Calculated properties

[DFT-PBEsol] Hf₃Ti₃Ge₂Si in P6̄2m: elastic modulus C33 = 201.5 GPa, elastic modulus C44 = 111.5 GPa, Poisson's ratio (Hill) = 0.247, vL (polycrystal) = 5.399 km/s, shear sound speed (polycrystalline) = 3.128 km/s, ΘD (elastic) = 401.2 K
[r2SCAN+D3(BJ)-ATM] Na₂NbF₆ in P4₂/mnm, substitutional Sb impurity at the Nb site, 1/4 substitution: DOS within ~0.4 eV of EF = 0.666 states/eV per atom
[r2SCAN0] K3Ni2F7 in I4/mmm, O substituting for F (site 3 of 3), 1 in 14 (remark: not the ground state; doubtful): calculated width of the largest electronic gap close to EF = 3.977 eV
[DFT-PBEsol] BeHgZn₂Te₄ in I4̄, neutral Li in an interstitial position, 32-atom cell, chemical potentials of the pure elements: defect formation enthalpy ΔHf = 0.10 eV
[DFT-PBEsol] Ag₂Sn in I4/mmm, (1 0 0) slab, t_film = 3.6 Å: work function = 4.26 eV
[r2SCAN+SOC] Mg₃Au₂In in Pmc2₁, substitutional Sn impurity at the In site, 1/4 substitution (remark: doubtful: it includes the strain energy of another functional's geometry): substitution energy E_sub = 0.30 eV
[HISS] CuFe₂S₃ in Pnma, (0 1 0) slab, t_film = 4.8 Å: ionization potential (IP) = 5.82 eV
[DFT-HSE06] ZrNb₃C₃ in R3m, (112̄0) slab, t_film = 6.3 Å (remark: doubtful: it includes the strain energy of another functional's geometry): surface energy = 3.06 J m-2
[DFT-r2SCAN] inverse spinel NiCo₂O₄ in Imma, substitutional Zn impurity at the Co site (6-fold site), 1/8 substitution (remark: doubtful: the cells may differ in a second way, such as a distortion that only some of them made, so their differences needn't come from the stated change): a-axis length = 5.762 Å, unit-cell parameter b = 5.774 Å, c-axis lattice parameter = 8.064 Å, relative change in volume per atom = 0.922 %
[DFT-r2SCAN] Si₂GeSn in Fmm2, (1 0 0) slab, H-terminated 12.1 Å slab: EA = 3.80 eV
[AM05] SnGe in F4̄3m: DOS within ~0.4 eV of EF = 0.053 states/eV per atom
[DFT-PBEsol] BaPtZn₃ in I4mm, substitutional In impurity at the Zn site (5-fold site), 1/15 substitution: DOS within ~0.4 eV of EF = 0.489 states/eV per atom
[DFT-HSE06] In₇AlAs₈ in Pmm2, neutral Al antisite on the In site (site 2 of 5), 32-atom cell, chemical potentials of the pure elements: defect formation enthalpy ΔHf = -0.42 eV
[DFT-HSE06] BaAgBiSe₃ in P2₁/m, (0 1 0) slab, t_film = 4.3 Å: ⟨dNN⟩ = 2.724 Å, slab thickness between the outermost nuclei = 2.687 Å, minimum interatomic distance = 2.635 Å
[HISS+SOC] AsNbO4 in P-1, sheet, 2 layers: ionization potential (IP) = 7.55 eV
[DFT-r2SCAN] AlTaNbW5 in Pm: density ρ = 15.57 g/cm³, ⟨dNN⟩ = 2.734 Å, a-axis length = 5.513 Å, unit-cell parameter b = 4.503 Å, c-axis lattice parameter = 5.522 Å, conventional-cell β = 108.3 degrees